Calculated properties

| crystal | space group | case | theory | remark | isotropic ¹³⁹La hyperfine coupling a [MHz] | axial ¹³⁹La hyperfine coupling b (A∥ = a + 2b) [MHz] |
|---|---|---|---|---|---|---|
| hexagonal La2O3 | P-3m1 | Zr on La's site, charge 0, spin 1/2, about Cs symmetry, nucleus: La with 7 O at 2.36 to 2.69 Å, 4.02 Å from the atom with the most spin, mean of 2 alike | DD-PBE0 on HSE06 geometries | hardly checked against measurements for such a metal; this charge is never the stable one; the isotropic part lacks core polarization | 13.0 | 0.63 |
| monoclinic hafnium oxide | - | Zr-La pair (Zr_Hf–La_Hf), charge 0, spin 1/2, about C1 symmetry, nucleus: La with 7 O at 2.24 to 2.44 Å, part of the defect, 2.36 Å from the atom with the most spin | DD-PBE0 on HSE06 geometries | the isotropic part lacks core polarization | 127 | 41.1 |
| HZO (HfZrO4) | Pc, no. 7 | La-Ga pair (La_Zr–Ga_Hf), polar orthorhombic phase, Hf and Zr in alternate (001) planes, charge -1, spin 1/2, about C1 symmetry, nucleus: La with 8 O at 2.32 to 2.78 Å, part of the defect, 4.43 Å from the atom with the most spin | PBEsol on HSE06 geometries | this charge is never the stable one; the isotropic part lacks core polarization | 42.8 | 26.1 |
| monoclinic zirconia | P21/c, no. 14 | vacancy-La pair (V_O–La_Zr), charge 0, spin 1/2, on the O site with 3 Zr at a mean 2.09 Å, about C1 symmetry, nucleus: La with 7 O at 2.24 to 3.13 Å, part of the defect, 3.38 Å from the atom with the most spin | PBEsol on HSE06 geometries | hardly checked against measurements for such a metal; the isotropic part lacks core polarization | 327 | 37.8 |